Computed values

Compound & Case & Method & Remark & Result \\
\hline
Al on Si's site near the interface of SiO2 on the polar faces of 4H-SiC & 5.9 Å into the 4H-SiC from interface 1, the Si face, (0001), of 4H-SiC against SiO2, at a site bonded to 4 C, Fermi level at the VBM of 4H-SiC, against fcc Al and Si & r2SCAN meta-GGA & one site in one model; not checked against measurements & formation energy (charge 0) 1.75 eV; formation energy (charge -1) 2.04 eV \\
interstitial chlorine in amorphous indium zinc oxide (In:Zn = 2:1) & at a site where it relaxes in charge state -1 to a chloride ion with one Cl–Zn bond of 2.51 Å and two Cl–In bonds of 2.63 and 2.71 Å, Fermi level at the CBM, relative to ½Cl2 & r2SCAN meta-GGA & a learned potential made the glass; not checked against measurements; one site in one model & formation energy (charge -1) -0.59 eV \\
SiHCl2 coadsorbed with a pre-existing CH3 adlayer (10.3 per nm²) on Si-terminated C54-TiSi2(111) & cell cross-section 1.36 nm^2 & optB88-vdW//rev-vdW-DF2 & the same calculation in rev-vdW-DF2 missed its lab check on clean surfaces; the surface itself rearranges; includes a transfer of charge that depends on the cell, and is probably overstated; the layer has a lower arrangement that the search missed; may include a further rebuilding of the surface & formation energy (against HCl(g), SiH4(g) and H2(g)) -0.78 eV \\
interstitial F in amorphous In-Ga-Zn oxide (In:Ga:Zn = 1:4:1) & at a site where it rests at charge -1 as a fluoride ion, with F bonded to Ga at 1.90 Å, In at 2.19 Å, Fermi level at the conduction band minimum, against ½F2 & HSE06 (relaxed in HSE06) & a learned potential made the glass; not checked against measurements; one site in one model; includes a lasting rearrangement of the glass & formation energy (charge -1) -3.84 eV \\
SiH3 adsorbed on Ru(10-15) precovered with 8.9 O per nm² & 1.35 nm² cell & r²SCAN+rVV10//rev-vdW-DF2 & the same calculation in rev-vdW-DF2 missed its lab check on clean surfaces; the layer rearranges into a higher form than its reference, and a lower one may exist; the search may have missed a lower arrangement of the layer & formation energy (against SiH4(g) and H2(g)) -2.22 eV \\
CH3C(O)2CHCO adsorbed on Ir(100) & - & RPBE//rev-vdW-DF2 & the same calculation in rev-vdW-DF2 missed its lab check & formation energy (against CH4(g), H2O(g) and H2(g)) 6.36 eV \\
cyclo-C(O)CHCH2CHCHCHCHCH_ads at the Rh(100) surface & - & rev-vdW-DF2 & this method missed its lab check & formation energy (against H2O(g), CH4(g) and H2(g)) 6.32 eV \\
oxygen vacancy near the HfO2/GaN(0001) interface & a-HfO2/GaN(000-1) N-face, interface 2, 3.9 Å into the a-HfO2, site bonded to 4 Hf, EF = E_VBM(GaN), O2 molecule reference & HSE06 hybrid DFT & one site in one model; the defect moves or rebonds away from this site; a lower structure may be missing; not checked against measurements & formation energy (charge +2) -0.83 eV \\